First-principles data

Q: What does HSE06 + transition-state theory with r2SCAN prefactors give for an O vacancy in amorphous In-Ga oxide (In:Ga = 1:1) (180-atom sample no. 7) (remark: a learned potential made the glass; not checked against measurements; corrected for the glass's own relaxation)?
A: The log D (base 10, D in cm²/s) at 100 °C with E<sub>F</sub> pinned at the CBM and trapping in the 0 charge state is -19.6, the log D (base 10, D in cm²/s) at 200 °C with E<sub>F</sub> pinned at the CBM and trapping in the 0 charge state is -16.1, the log D (base 10, D in cm²/s) at 300 °C with E<sub>F</sub> pinned at the CBM and trapping in the 0 charge state is -13.8 and the log D (base 10, D in cm²/s) at 400 °C with E<sub>F</sub> pinned at the CBM and trapping in the 0 charge state is -12.2.

Task: estimate the HSE06 on r2SCAN geometries result for an O atom (bonded to 1 In, 1 Ga and 2 Zn; 2.69 Å from the defect) at an O vacancy holding two H (charge +2; as one H on metal and a hydroxyl; the missing O was bonded to 1 In and 2 Ga; nearest metals Ga at 1.7 Å, In at 2.2 Å, Ga at 2.5 Å, Zn at 3.0 Å and Ga at 3.5 Å) in low-density a-InGaZnO<sub>4</sub> model with ρ = 5.53 g·cm⁻³ (remark: such values missed their lab check; a learned potential made the glass).
Answer: NQCC C_Q for ¹⁷O 1.30 MHz

Task: estimate the LDA on r2SCAN+rVV10 geometries result for a shorted BaTiO<sub>3</sub> FeCAP (P4mm phase, (001) orientation) with RuO<sub>2</sub>-terminated SrRuO<sub>3</sub>(001) on both sides (25 cation planes thick, ending in BaO, cubic perovskite SrRuO3 strained to fit the film, abrupt single-domain model) (remark: not checked against measurements; sensitive to spin; a band edge is near the Fermi level in r2SCAN+rVV10, so carriers may spill into the film).
Answer: normal component of the electric field within the film (negative if directed against the polarisation) -1.7 MV/cm

Q: What does r2SCAN + a Boltzmann size-effect model give for L12 Ag<sub>3</sub>In ((001) top surface, current along [100], single crystal with fully diffuse surfaces) (remark: not checked against measurements; its bulk resistivity comes from a calculation that missed its lab check)?
A: The film resistivity ρ at t = 5 nm, T = 295 K is 12.0 μΩ·cm, the film resistivity ρ at t = 10 nm, T = 295 K is 9.12 μΩ·cm and the film resistivity ρ at t = 20 nm, T = 295 K is 7.46 μΩ·cm.

Q: What does DD-RSH-CAM give for a substitutional B impurity at the O site in corundum (Al<sub>2</sub>O<sub>3</sub>) (remark: a charge may not be stable; the host's gap may be too wide)?
A: The transition level ε(+/0) measured from the VBM is 6.08 eV, the transition level ε(+/0) measured down from the CBM is 3.90 eV, the transition level ε(0/-) measured from the VBM is 6.19 eV and the transition level ε(0/-) measured down from the CBM is 3.79 eV.

Task: estimate the PBE0-D3(BJ) result for the gas-phase reaction Co(acac)(C2H4)2 → Co(acac)(C2H4) + C2H4 (acac: acetylacetonato) (remark: a ground state's spin is unsure).
Answer: shortest Co-C bond length to the leaving ligand in the reactant 2.059 Å, longest Co-C bond length to the leaving ligand in the reactant 2.153 Å, total bond order to the leaving ligand (Wiberg-Mayer analysis) 0.71, atoms-in-molecules (AIM) charge on the leaving ligand in the reactant -0.13 e and vertical bond dissociation energy, electronic energy only 126 kJ/mol

Q: What does transition-state theory on rev-vdW-DF2//r2SCAN+rVV10 give for bis(ethylcyclopentadienyl)ruthenium adsorbed on a full inhibitor layer of aniline (bound by aniline → C6H6N* + ½ H2; 2.6 per nm²) on clean Mo(110) surface (1.54 nm² cell, gas at 10 Pa) (remark: not checked against measurements; with estimated vibrations)?
A: The log10 of the equilibrium fractional coverage of the molecular (non-dissociated) precursor state at 250 °C, ignoring its reactions is -8.6.

Q: What does HSE06-D3(BJ)//r2SCAN+rVV10 give for the etch step (*N)ZrF3 + H2O(g) → *NH + ZrF3(OH)(g) (H2O breaking the last Zr-N back bond; once the site has reacted with 2 HF; Zr in place of the reacting Si atom; the site also has a dative bond to *NH2) on β-Si3N4(0001) with 6.0 NH2 and 6.0 NH per nm² (1.50 nm² cell)?
A: The computed band gap of the thin slab before the reaction step, including surface states is 4.68 eV, the highest occupied level of the slab relative to the vacuum level before reaction is -5.69 eV, the slab conduction band minimum (CBM) including surface states, relative to vacuum, before reaction is -1.01 eV, the computed post-step slab gap (thin slab, incl. surface states, free of gaseous products) is 4.17 eV, the highest occupied orbital energy ε<sub>HOMO</sub> of the slab relative to E<sub>vac</sub> (post-step, any volatile product removed) is -4.89 eV and the E<sub>LUMO</sub> of the reacted slab (E<sub>vac</sub> = 0, any gas product removed) is -0.73 eV.

Q: What does ωB97M-V/SMD//B3LYP-D4 give for Si(OSiH<sub>3</sub>)<sub>2</sub>(SiH<sub>3</sub>)-SiH<sub>3</sub> dissolved in water (before any attack on the bond shown by the dash)?
A: The bond order (Wiberg) of the Si–Si linkage to the departing fragment is 0.93, the IAO charge on the central Si atom is 1.06 e, the intrinsic atomic orbital (IAO) charge of the departing silicon is 0.34 e, the HOMO level is -9.104 eV and the LUMO energy level (E<sub>LUMO</sub>, potentially a diffuse state) is 0.824 eV.

Q: What does ωB97M-V//ωB97X-D3(BJ) give for the dissociative attachment process e + PH<sub>2</sub>I → I + PH<sub>2</sub>⁻ in the gas phase (remark: not checked against measurements)?
A: The 0 K thermochemical limit for the reaction is 0.87 eV.

Task: estimate the ωB97X-D3(BJ) result for gaseous HfCp2(OMe) (name: bis(cyclopentadienyl)(methoxo)hafnium).
Answer: ZPE 5.746 eV

Q: What does RPBE//rev-vdW-DF2 give for Ti(NH)F<sub>2</sub>* + H* → Ti(NH)F* + HF* on TiN(100) (N/Ti termination) (remark: freeing the products takes more than this barrier; a reactant or product has no intact minimum)?
A: The E<sub>act</sub> vs. separately adsorbed reactants is 1.95 eV.

Q: What does optB88-vdW//rev-vdW-DF2 give for N(CH<sub>3</sub>)<sub>2</sub> adlayer on the Si-terminated NiSi<sub>2</sub> (111) facet (1.15 nm² cell) (remark: not checked against measurements)?
A: The mean energy of formation per adspecies at a surface density of 0.9 nm⁻², relative to CH<sub>4</sub>(g), NH<sub>3</sub>(g) and H<sub>2</sub>(g) is 0.78 eV, the mean energy of formation per adspecies at a surface density of 1.7 nm⁻², relative to CH<sub>4</sub>(g), NH<sub>3</sub>(g) and H<sub>2</sub>(g) is 0.76 eV, the mean energy of formation per adspecies at a surface density of 2.6 nm⁻², relative to CH<sub>4</sub>(g), NH<sub>3</sub>(g) and H<sub>2</sub>(g) is 0.75 eV, the mean energy of formation per adspecies at a surface density of 3.5 nm⁻², relative to CH<sub>4</sub>(g), NH<sub>3</sub>(g) and H<sub>2</sub>(g) is 0.79 eV, the mean energy of formation per adspecies at a surface density of 4.3 nm⁻², relative to CH<sub>4</sub>(g), NH<sub>3</sub>(g) and H<sub>2</sub>(g) is 0.91 eV and the mean energy of formation per adspecies at a surface density of 5.2 nm⁻², relative to CH<sub>4</sub>(g), NH<sub>3</sub>(g) and H<sub>2</sub>(g) is 1.12 eV.

Q: What does r2SCAN give for zinc blende ZnO doped with 50% Mg on the cation sites (stress-free, one quasi-random Zn24Mg24O48 cell) (remark: not checked against measurements)?
A: The lattice constant a is 4.555 Å.

Task: estimate the harmonic transition-state theory on rev-vdW-DF2 result for the reaction Ru(dmpd)2* + H* → Ru(dmpd)* + Hdmpd* on Ru(10-15) (Hdmpd: 2,4-dimethyl-1,3-pentadiene, dmpd: 2,4-dimethylpentadienyl) (remark: this method missed its lab check on barriers; only an estimate, as no saddle converged).
Answer: common logarithm of the rate constant of the forward reaction in s⁻¹ per site, at 200 °C and unit coverages -4.0, common logarithm of the rate constant of the forward reaction in s⁻¹ per site, at 300 °C and unit coverages -0.9, common logarithm of the rate constant of the forward reaction in s⁻¹ per site, at 400 °C and unit coverages 1.3 and common logarithm of the rate constant of the back reaction in s⁻¹ per site, at 300 °C and unit coverages -14.3

Task: estimate the RPBE//rev-vdW-DF2 result for adsorbed (CH<sub>3</sub>)<sub>3</sub>CN on the (110) surface of tungsten (1.14 nm² cell) (remark: not checked against measurements).
Answer: mean energy of formation per adspecies at a surface density of 0.9 nm⁻², relative to CH<sub>4</sub>(g), NH<sub>3</sub>(g) and H<sub>2</sub>(g) 2.40 eV, mean energy of formation per adspecies at a surface density of 1.8 nm⁻², relative to CH<sub>4</sub>(g), NH<sub>3</sub>(g) and H<sub>2</sub>(g) 2.47 eV, mean energy of formation per adspecies at a surface density of 2.6 nm⁻², relative to CH<sub>4</sub>(g), NH<sub>3</sub>(g) and H<sub>2</sub>(g) 2.63 eV and mean energy of formation per adspecies at a surface density of 3.5 nm⁻², relative to CH<sub>4</sub>(g), NH<sub>3</sub>(g) and H<sub>2</sub>(g) 2.94 eV

Task: estimate the ωB97X-D3(BJ) result for the gas-phase silylation reaction TaCl<sub>5</sub> + SiHCl<sub>3</sub> → Ta(SiCl<sub>3</sub>)Cl<sub>4</sub> + HCl.
Answer: reaction entropy ΔS<sub>r</sub> (298 K, 1 bar) -16.5 J/(mol K) and zero-point energy correction to the reaction enthalpy -6.0 kJ/mol

Q: What does ωB97X-D3(BJ) give for gaseous SnBr⁺ (singlet, cation of: tin monobromide)?
A: The ZPE is 0.020 eV and the harmonic frequency ω<sub>e</sub> is 319 cm-1.

Task: estimate the r2SCAN result for the W(110)/IrAl(110) interface (bcc W, CsCl-type IrAl) (listed from the bottom up, matched at 4:2 surface cells, strained by up to 2.9%, close-packed rows parallel) (remark: this method missed its lab check; an idealized interface).
Answer: work of adhesion of IrAl on W 5.12 J/m^2

Task: estimate the CCSD(T)//ωB97X-D3(BJ) result for the F⁻ + BBr⁺ ion-pair channel of gas-phase BFBr under electron impact (remark: not checked against measurements).
Answer: 0 K thermochemical limit for the reaction 11.72 eV

Task: estimate the RPBE + defect scattering theory result for a B interstitial in Al2 Cu1 [I4/mcm] (remark: not checked against measurements).
Answer: average residual resistivity per at.% over crystal directions, dilute limit 5.42 μΩ cm per at.%

Task: estimate the LAK on r2SCAN geometries result for an O atom (bonded to 1 In, 1 Ga and 1 Zn at 1.83 to 2.06 Å) in amorphous In-Ga-Zn oxide (In:Ga:Zn = 2:2:1) (defect-free, quenched sample 3) (remark: such values missed their lab check; a learned potential made the glass).
Answer: NQCC C_Q for ¹⁷O 5.33 MHz

Q: What does r2SCAN give for an In atom (bonded to 4 O; to 5 O without the defect; 3.67 Å from the defect) at an O vacancy holding one H (charge +1; as H on metal; the missing O was bonded to 4 In; nearest metals In at 2.0 Å, In at 2.5 Å, In at 2.6 Å, In at 3.0 Å and In at 3.7 Å) in In<sub>2</sub>O<sub>3</sub> in the amorphous phase (remark: not checked against measurements; a learned potential made the glass; without the cell's charged background, about 0.2 eV higher per unit of positive charge; with the core hole its sign may differ)?
A: The initial-state ΔBE(In 1s) vs. the In mean in the defect-free film is 0.38 eV and the In 1s binding energy shift in the initial-state approximation, relative to the same atom without the defect is 0.26 eV.

Q: What does r2SCAN on HSE06 geometries give for a substitutional Cu atom in Si (charge -2, spin 1/2, about Cs symmetry, nucleus: Si with 4 Si at 2.36 to 2.37 Å, 5.72 Å from the atom with the most spin, mean of 2 alike)?
A: The Voronoi spin population of the atom is 0.038 electrons.

Q: What does r2SCAN+rVV10 give for a free-standing (001) film of 6 cation layers cut from polar orthorhombic (Pca21) ZrO2 (polar axis c, 1×2 cell, with 3 × (F⁻ added on the positive face and O replaced by F on the negative face) per 53 Å² cell) (remark: not checked against measurements; includes the effect of the field from its faces' net charge; rough, as the bare film leaves this phase)?
A: The formation energy per surface charge pair from the bare film and HF, with H<sub>2</sub>O as byproduct (negative values are favorable) is -2.841 eV.

Q: What does r2SCAN+rVV10 give for fluorinated wurtzite ZnO(0001), with 5.6 bridging F per nm², after replacing 5.5 O per nm² by 2 F each (1.08 nm² cell) (remark: from a provisional projection; the polar slab has an unscreened field)?
A: The initial-state average ICOHP of the back bonds to O left unbroken, for surface Zn that gains 1 added F neighbours is -2.04 eV and the ⟨ICOHP⟩ of intact Zn–O backbonds, after modification, surface Zn with 1 added F is -2.17 eV.

Q: What does PBEsol give for Lu3Cu4Si4 [Immm] (r2SCAN structure, axes a < b < c)?
A: The G/A (ballistic) across (001) is 0.198 ×10¹⁵ S/m², the G/A (ballistic) across (100) is 0.335 ×10¹⁵ S/m², the G/A (ballistic) across (010) is 0.248 ×10¹⁵ S/m², the G/A (ballistic) across (110) is 0.331 ×10¹⁵ S/m², the G/A (ballistic) across (101) is 0.327 ×10¹⁵ S/m² and the G/A (ballistic) across (011) is 0.251 ×10¹⁵ S/m².

Q: What does PBE0-D3(BJ)//ωB97X-D3(BJ) give for the gas-phase ion-pair formation e⁻ + GaMe3(OMe2) → GaMe2(OMe2)⁺ + CH3⁻ + e⁻ (remark: not checked against measurements)?
A: The 0 K thermochemical limit for the reaction is 8.16 eV.

Q: What does r2SCAN with semicore states give for an O atom (bonded to 3 Zn at 1.89 to 1.92 Å) in a-GaZnO (Ga:Zn = 1:5) (defect-free, quenched sample 1) (remark: such values missed their lab check; a learned potential made the glass)?
A: The NQCC C_Q for ¹⁷O is 4.45 MHz.

Task: estimate the CCSD(T)//ωB97X-D3(BJ) result for the gas-phase dissociative electron attachment e⁻ + NC4H8 → C4H7N (SMILES C1=NCCC1) + H⁻ (parent molecule: the neutral radical of the pyrrolidino ligand) (remark: not checked against measurements).
Answer: 0 K thermochemical limit for the reaction 0.50 eV

Q: What does HSE06-D3(BJ)//r2SCAN+rVV10 give for tetrakis(dimethylamido)hafnium adsorbed on a full inhibitor layer of trimethoxy(phenyl)silane (bound by SiPh(OMe)3 + H* → SiC8H11O2* + CH4O; 2.1 per nm²) on amorphous SiO2 with 4.1 OH per nm² (1.45 nm² cell) (remark: not checked against measurements; one patch of a glass that a learned potential made; the slab has a lower form)?
A: The molecular adsorption energy (negative if bound) is -0.90 eV.

Task: estimate the r2SCAN result for a Zn atom (neighbours O at 1.92, 1.97, 1.99 and 2.02 Å; nearest metal Zn at 2.71 Å; 2.52 Å from the defect) at interstitial H (charge +1; as a hydroxyl; nearest metals Zn at 2.4 Å, Zn at 2.4 Å, Zn at 2.4 Å, Zn at 2.5 Å and Zn at 2.5 Å) in amorphous In-Zn oxide (In:Zn = 1:5) (remark: not checked against measurements; a learned potential made the glass; without the cell's charged background, about 0.2 eV higher per unit of positive charge; with the core hole its sign may differ).
Answer: initial-state ΔBE(Zn 1s) vs. the Zn mean in the defect-free film 0.11 eV and Zn 1s binding energy shift in the initial-state approximation, relative to the same atom without the defect -0.14 eV